First-principles data

Task: estimate the PBE result for Cu1 Ir3 Li1 Zn1 (P-6).
Answer: V/N 14 Å³/atom

Q: What does vdW-DF3-opt2 give for Ca1 H1 (P4/nmm)?
A: The V/N is 20 Å³/atom.

Q: What does r2SCAN give for Ac1 Br1 Te1 (P2<sub>1</sub>/c)?
A: The V/N is 41 Å³/atom.

Task: estimate the r2SCAN result for Rh2 Sc1 Sn1 (Fm-3m).
Answer: V/N 16 Å³/atom

Task: estimate the r2SCAN+rVV10 result for C1 La2 N6 Si4 (Pnma).
Answer: V/N 12 Å³/atom

Q: What does r2SCAN+rVV10 give for Mn5Si3-type Y<sub>5</sub>Si<sub>3</sub>?
A: The V/N is 25 Å³/atom.

Q: What does r2SCAN give for ZrGeAs (P4/nmm)?
A: The V/N is 19 Å³/atom.

Task: estimate the r2SCAN+rVV10 result for LiLaTi2O6 (R3).
Answer: V/N 11 Å³/atom